B3LYP-D4/C-PCM predicts that the fourth intermediate in the aqueous cleavage of the Si-N bond of Si(NH2)2F-NHSiH3 (a cluster model of silicon nitride) by F⁻ (6 further explicit waters, etchant at 1 mol/L, associative path; at this point: adduct) has a Si-N bond distance (bond to the leaving group) of 1.733 angstrom, a length of the new Si-O bond of 1.602 angstrom and a bond angle between the newly attached and departing groups of 125 °. LDA predicts that perovskite CaHfO3 ((001) film at -2% biaxial strain, space group P21/m, pseudocubic axes a ≤ b) (remark: the same calculation in r2SCAN+rVV10 missed its lab check; r2SCAN+rVV10 missed a lab check of how strain shifts anatase's soft mode) has a soft-mode wavenumber along a of 200 cm^-1, a frequency of the soft mode polarized along b of 79 cm^-1, a soft phonon frequency for polarization along c of 111 cm^-1, a relative weight of the soft mode in the phonon part of the permittivity (E ∥ a) of 0.17, a fractional soft-mode contribution to ε_ion along b of 0.13 and a c-axis soft-mode contribution normalized to the c-axis ionic dielectric constant of 0.17.